Computed values

Task: estimate the rev-vdW-DF2//r2SCAN+rVV10 result for the reaction As (adatom) + P (top layer) → As (top layer) + P (adatom) (an adatom's exchange into the top layer) on clean GaP(110) (1.25 nm² cell) (remark: not checked against measurements).
Answer: activation barrier 0.87 eV and reverse barrier 0.57 eV

Task: estimate the r2SCAN result for a vanadium-on-gallium substitution in monoclinic Ga2O3 (on the Ga site with 6 O neighbours at a mean 2.00 Å, net spin 1 μB at charge +1 and 2 μB at charge 0) (remark: such barriers missed their lab check, and real ones can be far lower).
Answer: Marcus capture barrier (electron capture at charge +1) 0.02 eV